Computed values

Calculations on R-3m SrCN2(01-12) on P63mc ZnO(11-20) with r2SCAN+rVV10 with HSE06 band edges yield a valence offset (film less substrate) of 1.01 eV and a conduction offset (film less substrate) of 2.90 eV.